DFT results

[HSE06] 4H-carborundum in No. 186, complex formed by an interstitial O atom and B replacing Si, 4H polytype, charge 0, spin 1/2, on the hexagonal site of Si, about C1 symmetry, nucleus: Si with 4 C at 1.87 to 1.89 Å, 4.52 Å from the atom with the most spin (remark: the isotropic part lacks core polarization): smallest-magnitude principal value of the ²⁹Si hyperfine tensor = -8.60 MHz, intermediate-magnitude principal value of the ²⁹Si hyperfine tensor = -8.87 MHz, largest-magnitude principal component of A(²⁹Si) = -13.5 MHz
[HSE06] α-quartz silicon(IV) oxide in No. 154, vanadium replacing Si, charge 0, spin 1/2, about C2 symmetry, nucleus: Si with 4 O at 1.61 to 1.62 Å, 3.18 Å from the atom with the most spin, mean of 2 alike (remark: the isotropic part lacks core polarization): smallest-magnitude principal value of the ²⁹Si hyperfine tensor = -1.30 MHz, intermediate-magnitude principal value of the ²⁹Si hyperfine tensor = -1.84 MHz, largest-magnitude principal component of A(²⁹Si) = -3.85 MHz
[HSE06] diamond cubic Si in Fd-3m, interstitial Ru, charge +1, spin 1/2, about D2d symmetry, nucleus: Si with 4 Si at 2.35 to 2.38 Å and 1 Ru at 2.77 Å, 2.77 Å from the atom with the most spin, mean of 2 alike (remark: rough, as it's sensitive to the k-mesh; the isotropic part lacks core polarization): smallest-magnitude principal value of the ²⁹Si hyperfine tensor = -4.59 MHz, intermediate-magnitude principal value of the ²⁹Si hyperfine tensor = -5.19 MHz, largest-magnitude principal component of A(²⁹Si) = -9.53 MHz
[HSE06] zinc blende SiGe, complex formed by an interstitial H atom and B replacing Ge, an ordered alloy, charge -1, spin 1/2, about C3v symmetry, nucleus: Si with 1 H at 1.75 Å and 3 Ge at 2.37 Å, with the most spin (remark: this charge is never the stable one; probably depends on the cell's size; the isotropic part lacks core polarization): smallest-magnitude principal value of the ²⁹Si hyperfine tensor = -139 MHz, intermediate-magnitude principal value of the ²⁹Si hyperfine tensor = -139 MHz, largest-magnitude principal component of A(²⁹Si) = -229 MHz
[HSE06] beta-trisilicon tetranitride, interstitial C atom, charge +1, spin 1/2, about C1 symmetry, nucleus: Si with 4 N at 1.71 to 1.89 Å, 2.74 Å from the atom with the most spin (remark: the isotropic part lacks core polarization): smallest-magnitude principal value of the ²⁹Si hyperfine tensor = -49.2 MHz, intermediate-magnitude principal value of the ²⁹Si hyperfine tensor = -49.7 MHz, largest-magnitude principal component of A(²⁹Si) = -57.6 MHz
[HSE06] Si2N2O in Cmc21, vacancy of N next to interstitial H, charge -1, spin 1/2, about C1 symmetry, nucleus: Si with 1 O at 1.63 Å and 3 N at 1.72 to 1.73 Å, 3.13 Å from the atom with the most spin (remark: this charge is never the stable one; the isotropic part lacks core polarization): smallest-magnitude principal value of the ²⁹Si hyperfine tensor = -44.2 MHz, intermediate-magnitude principal value of the ²⁹Si hyperfine tensor = -44.3 MHz, largest-magnitude principal component of A(²⁹Si) = -52.9 MHz